Computed values

Compound; Symmetry; Method; Cell volume per atom [A^3/atom]
PbSi3O8; P3221; r²SCAN; 14.0